Computed values

Within r2SCAN, SrCu2Sn2 [No. 12] (r2SCAN-relaxed structure, b < c < a) is found to have a Fermi velocity averaged over the Fermi surface of 7.81 ×10⁵ m/s. Within r2SCAN, Re2N [No. 194] (r2SCAN-relaxed structure) is found to have a Fermi velocity averaged over the Fermi surface of 6.55 ×10⁵ m/s. Within LAK, titanium(II) sulfide [No. 187] (r2SCAN-relaxed structure) is found to have a Fermi velocity averaged over the Fermi surface of 3.14 ×10⁵ m/s. Within LAK, Zr5Sb3Se [No. 193] (r2SCAN-relaxed structure) is found to have a Fermi velocity averaged over the Fermi surface of 3.82 ×10⁵ m/s. gold diantimonide [No. 205] (r2SCAN-relaxed structure) was studied in r2SCAN with spin–orbit coupling, where its Fermi velocity averaged over the Fermi surface equals 7.56 ×10⁵ m/s. Within r2SCAN, Chevrel phase LuMo6S8 (r2SCAN-relaxed structure) is found to have a Fermi velocity averaged over the Fermi surface of 2.11 ×10⁵ m/s. Within PBEsol, LaCo2B2 [I4/mmm] (r2SCAN structure) is found to have a Fermi velocity averaged over the Fermi surface of 4.19 ×10⁵ m/s. B19 AuCd (crystal structure from r2SCAN, cell edges b, a, c in order of increasing length) was studied in LAK, where its Fermi velocity averaged over the Fermi surface equals 15.3 ×10⁵ m/s.